We ran r2SCAN+rVV10 on the reaction Si-Si + NH3 → Si-NH2 + H-Si of one molecule with one Si-Si bond in amorphous Si<sub>44</sub>O<sub>66</sub> (SiOₓ, x = 1.5) (for cleavage of one 2.42 Å bond chosen for its low TS energy, with attack on Si bound to 2 O and 2 Si, the leaving-group Si joined to 2 O and 2 Si at 101°, 105° and 125° to the cleaved bond) (remark: the glass is a bond-switching model; the search may have missed a lower form) and found that its zero-point correction to the transition-state energy (relative to the free gas and the empty glass) is 0.05 eV.
We ran optB88-vdW//rev-vdW-DF2 on the CHC(O)O* fragmentation step giving CO<sub>2</sub>* + CH* on an Cu(111) slab (remark: not checked against measurements) and found that its reaction energy (each species adsorbed separately) is 0.00 eV.
We ran DFT (r2SCAN) on an O atom (bonded to 2 In and 1 Zn; 2.53 Å from the defect) at interstitial H (charge -1; as H on metal; nearest metals In at 1.9 Å, In at 2.1 Å, In at 2.8 Å, In at 2.8 Å and Zn at 2.9 Å) in reduced-density amorphous InGaZnO<sub>4</sub> (ρ = 4.75 g cm⁻³) (remark: such values missed their lab check; a learned potential made the glass; the structure isn't a minimum in HSE06; usually not the lowest form at this charge) and found that its quadrupole coupling C_Q of ¹⁷O is 5.16 MHz and its field-gradient asymmetry η is 0.40.
We ran hybrid DFT (HSE06) on an O vacancy near the interface of GeO2 on Ge(001) (1.5 Å into the amorphous GeO2 from interface 1, at a site bonded to 2 Ge, Fermi level at the VBM of Ge, against O2 molecules) (remark: one site in one model; not checked against measurements) and found that its formation energy (charge 0) is 2.80 eV.
We ran r2SCAN+rVV10 on SrTiO<sub>3</sub> perovskite ((110) film at -3% biaxial strain, space group Imm2, pseudocubic axes a ≤ b) (remark: this method missed its lab check; functionals disagree on whether it's polar; the cell is polar, so this may be a frozen ferroelectric's response; r2SCAN+rVV10 missed a lab check of how strain shifts anatase's soft mode; omits the quantum motion that keeps real SrTiO3 non-polar) and found that its soft-mode frequency along a is 67 cm-1, its soft-mode frequency along b is 67 cm-1, its soft-mode frequency along c is 175 cm-1, its soft-mode share of the ionic permittivity along a is 0.67, its soft-mode share of the ionic permittivity along b is 0.67 and its soft-mode share of the ionic permittivity along c is 0.44.
When gaseous InMe2(OiPr) (name: isopropoxodimethylindium) is calculated with binary-encounter-Bethe (BEB) theory on Hartree-Fock orbitals with an ωB97M-V threshold (remark: not checked against measurements), the total electron-impact ionization cross section at 10 eV is 0.173 Å², the total electron-impact ionization cross section at 12 eV is 0.730 Å², the total electron-impact ionization cross section at 15 eV is 2.20 Å², the total electron-impact ionization cross section at 20 eV is 6.45 Å², the total electron-impact ionization cross section at 30 eV is 12.6 Å² and the total electron-impact ionization cross section at 50 eV is 18.1 Å².
When the reaction Cu(CNCH3)2* + Cl* → Cu vacancy + CuCl(CNCH3)2(g) at a top Cu atom (originally bonded to 3 Cl) on (110) CuCl (1.60 nm² surface cell) is calculated with rev-vdW-DF2//r2SCAN+rVV10 (remark: not checked against measurements; the whole slab distorted, so it may not be the real surface), the desorption energy of the etch product is 2.12 eV.
When the reaction [C2H5O]* + MoOCl4 → Cl* + [C2H5O]MoOCl3 at a full inhibitor layer of ethanol (bound by EtOH + OH* → C2H5O* + H2O; 3.4 per nm²) on amorphous SiO2 with 4.1 OH per nm² (1.45 nm² cell) is calculated with rev-vdW-DF2//r2SCAN+rVV10 (remark: not checked against measurements; one patch of a glass that a learned potential made; the slab has a lower form), the reaction energy (from the separated reactants to the adsorbed products) is -0.37 eV and the reaction energy (from the separated reactants to the separated products) is 0.03 eV.
We ran ωB97X-D3(BJ) on the product complex of the gas-phase ligand exchange Rh(acac)(cod) + BH3 → RhH(cod) + BH2OC(CH3)(CHC(CH3)(O)) (singlet; acac: acetylacetonate, cod: 1,5-cyclooctadiene) and found that its entropy at 298 K and 1 bar relative to the separated reactants is -184.0 J/(mol K), its Rh-B distance (additional bond between the two reactants) is 2.58 Å, its Rh-B Mayer bond order (additional bond between the two reactants) is 0.22, its Rh-H distance (additional bond between the two reactants) is 1.68 Å, its Rh-H Mayer bond order (additional bond between the two reactants) is 0.47 and its total Hirshfeld charge on the first reactant's atoms is 0.07 e.
We ran hybrid DFT (HSE06) on a •N≡Ga3 center near the SiO<sub>2</sub> interface with polar Al<sub>0.25</sub>Ga<sub>0.75</sub>N surfaces (at a depth of 1.1 Å in Al<sub>0.25</sub>Ga<sub>0.75</sub>N, measured from interface 2 between its N face (000-1) and SiO<sub>2</sub>) (remark: one site in one model; this method failed its lab check on Si and SiC) and found that its transition level above valence band of Al0.25Ga0.75N (0/-1) is 1.94 eV, its transition level below conduction band of Al0.25Ga0.75N (0/-1) is 1.78 eV, its transition level above valence band of amorphous SiO2 (0/-1) is 2.82 eV and its transition level below conduction band of amorphous SiO2 (0/-1) is 4.65 eV.
When Si-for-Ga substitution with extra H near the interface of a-SiO<sub>2</sub> capping a-InGaZnO<sub>4</sub> (model 2) (4.2 Å deep in a-InGaZnO<sub>4</sub>, measured from interface 1) is calculated with hybrid DFT (HSE06) (remark: one site in one model; shallow levels aren't counted), the stable charge across the gap of amorphous InGaZnO4 is 2 e.
When gaseous Ta(O)Me3 (name: trimethyloxotantalum) is calculated with ωB97M-V without VV10//ωB97X-D3(BJ), the dipole moment is 3.13 D.
We ran ωB97X-D3(BJ) on gaseous BMe3 (name: trimethylborane) and found that its Hirshfeld charge on the B atom is 0.20 e and its Hirshfeld charge on each methyl ligand is -0.07 e.
When an O atom (neighbours Ga at 1.83 Å (which has 4 O), Zn at 1.96 Å (3 O), In at 2.08 Å (6 O); 3.22 Å from the defect) at an O vacancy (charge +1; the missing O was bonded to 1 In, 1 Ga and 2 Zn; nearest metals Zn at 1.9 Å, Zn at 1.9 Å, Ga at 2.0 Å, In at 2.4 Å and In at 3.3 Å) in amorphous oxide with a metal composition of In:Ga:Zn = 2:3:1 is calculated with DFT (r2SCAN) (remark: a learned potential made the glass; the structure isn't a minimum in HSE06; this form is never the stable one in HSE06), the net s spin on the atom (in its PAW sphere) is 0.006 electrons and the net p spin on the atom (in its PAW sphere) is 0.045 electrons.
When the gas-phase reaction TeCl(SH) → TeCl + SH is calculated with ωB97M-V//PBE0-D3(BJ) in PySCF (remark: not checked against measurements; spin-orbit coupling is treated only roughly), the bond dissociation enthalpy at 298 K is 214.6 kJ/mol.
We ran DFT (r2SCAN) on Al/Nb-codoped HfO<sub>2</sub> in the antipolar Pbca phase, 6.25 cation% Al and 6.25 cation% Nb (cell and ions relaxed to zero stress, single Hf<sub>28</sub>Al<sub>2</sub>Nb<sub>2</sub>O<sub>64</sub> SQS cell) (remark: not checked against measurements) and found that its shortest edge of the pseudocubic cell is 4.974 Å, its middle edge of the pseudocubic cell is 5.041 Å and its longest edge of the pseudocubic cell is 5.199 Å.
We ran r2SCAN on HSE06 geometries on Co<sub>i</sub> in monoclinic HfO<sub>2</sub> (charge +2, spin 1/2, about Ci symmetry, nucleus: O with 4 Hf at 2.17 to 2.23 Å, 3.1 Å from the atom with the most spin, mean of 2 alike) (remark: in a test radical the isotropic part was over 25% off the all-electron value) and found that its isotropic ¹⁷O hyperfine coupling a is -0.41 MHz and its axial ¹⁷O hyperfine coupling b (A∥ = a + 2b) is -0.59 MHz.
We ran ωB97M-V//ωB97X-D3(BJ) on the gas-phase dissociation ZnEt(SH)⁺ → Zn(SH)⁺ + C2H5 (remark: not checked against measurements) and found that its dissociation energy at 0 K is 1.95 eV.
We ran RPBE on r2SCAN geometries on Al-site Mn at the (110) generalized stacking fault, at the energy maximum along the [001] slip path, in RuAl (#221) (remark: not checked against measurements; the reference site may not be converged; the straight path's top, though a path that relaxes sideways is lower) and found that its segregation energy (on the site nearest the fault plane, negative if bound) is 0.646 eV and its segregation energy (on the lowest site near the fault, negative if bound) is -0.004 eV.
When the tetragonal P42/nmc phase of ZrO<sub>2</sub> with Gd (6.25% of cation sites) and Ga (6.25% of cation sites), charge-balanced by vacancies on 3.12% of the O sublattice (cell and ions relaxed to zero stress, single Zr<sub>28</sub>Gd<sub>2</sub>Ga<sub>2</sub>O<sub>62</sub> SQS cell) is calculated with hybrid DFT (HSE06) (remark: not checked against measurements), the mean optical permittivity is 4.61.
When HfCl4 adsorbed on a full inhibitor layer of butylphosphonic acid (bound by BuPO3H2 → PC4H10O3* + H*; 3.8 per nm²), less one molecule per cell, on clean C54-TiSi<sub>2</sub>(001) (1.57 nm² supercell) is calculated with transition-state theory on r2SCAN+rVV10 (remark: not checked against measurements; the slab has a lower form; with estimated vibrations), the Arrhenius activation energy of molecular desorption (250 °C) is 1.79 eV, the log10 of the prefactor of molecular desorption in s⁻¹ (250 °C) is 17.6, the log10 of the rate constant of molecular desorption in s⁻¹ (150 °C) is -3.7, the log10 of the rate constant of molecular desorption in s⁻¹ (250 °C) is 0.4 and the log10 of the rate constant of molecular desorption in s⁻¹ (350 °C) is 3.2.
We ran B2GP-PLYP-D3(BJ)//ωB97X-D3(BJ) on the gas-phase ion-pair formation e⁻ + TiCl3(OPh) → TiCl2(OPh)⁺ + Cl⁻ + e⁻ (remark: not checked against measurements; a ground state's spin is unsure) and found that its thermochemical threshold energy at 0 K is 8.40 eV.
When P42/nmc tetragonal HfO<sub>2</sub> containing 12.5% titanium on the metal sites (coherent with the (111) plane of the polar phase at -2% biaxial strain, in its own most stable orientation, one SQS supercell (Hf<sub>28</sub>Ti<sub>4</sub>O<sub>64</sub>)) is calculated with r2SCAN+rVV10 (remark: the tetragonal cell is distorted, and is tetragonal only on average; the atoms moved further after the cell was relaxed, which leaves some stress), the volume per cation site is 32.71 Å³ and the mean in-plane stress (positive if tensile) is -2.7 GPa.
We ran harmonic transition-state theory on r2SCAN+rVV10//rev-vdW-DF2 on the cleavage of adsorbed CHC into CH* and C* at the PtSi(011) surface terminated by Si atoms (Miller indices for b < a < c) (remark: the same calculation in rev-vdW-DF2 missed its lab check on barriers; the surface itself rearranges; only an estimate, as no saddle converged) and found that its log10 of the forward rate constant in s⁻¹ (200 °C) is -16.9, its log10 of the forward rate constant in s⁻¹ (300 °C) is -12.0, its log10 of the forward rate constant in s⁻¹ (400 °C) is -8.5 and its log10 of the backward rate constant in s⁻¹ (300 °C, per site at unit coverages) is 5.5.